Computed values

gas-phase reaction AsH2(tBu) + H2O → AsH(tBu)(OH) + H2 by PBE0-D3(BJ) => transition-state imaginary wavenumber (magnitude) 1256 cm⁻¹, TS O-H bond distance (cleaving bond) 1.127 Å, TS As-H bond distance (cleaving bond) 1.997 Å, H-H distance of the forming bond at the TS 1.122 Å, d(As-O) of the forming bond in the transition state 2.063 Å